r2SCAN meta-GGA run on Li2CdGeO4 (Pmn2_1, #31) finished: c-axis hole effective mass = 1.2 mₑ, mh* (∥ a) = 4.7 mₑ, effective mass of holes in the b direction = 14 mₑ
r2SCAN meta-GGA run on RhPd3Pt4 (Immm, #71) finished: density of states at the Fermi energy = 1.18 per eV per atom
r2SCAN meta-GGA run on La2OsAgC (P4/mmm, #123) finished: 4d orbital population per Ag atom (occupied states) = 9.8, band center ε_4d − EF of occupied Ag states = -4.93 eV, 2p orbital population per C atom (occupied states) = 3.2, band center ε_2p − EF of occupied C states = -3.29 eV
r2SCAN meta-GGA run on Y3Fe8Ni (R-3m, #166) finished: zz component of the Ni electric-field-gradient tensor in its principal axis system = -2.38 ×10²¹ V/m², Ni-site field-gradient asymmetry parameter = 0.00, absolute value of the nuclear quadrupole coupling constant of nickel = 9.34 MHz, position of the highest-frequency peak in the nickel NQR spectrum = 4.67 MHz
HSE06 hybrid DFT run on KWO2F3 (Imma) finished: calculated bandgap energy = 5.79 eV
r2SCAN+rVV10 run on CsTbS2 (R-3m, #166) finished: shear modulus of elasticity = 28.8 GPa, E-modulus = 72.0 GPa, ν = 0.25, mass per unit volume = 5.13 g cm⁻³, B = 47.7 GPa, Ranganathan–Ostoja-Starzewski anisotropy index = 0.65
r2SCAN meta-GGA run on WMo5 (C2/m, #12) finished: Fermi-level DOS including spin-orbit effects = 0.53 per eV per atom
r2SCAN meta-GGA run on Sc2TeSe (P6_3/mmc, #194) finished: volume = 22.6 Å³ per atom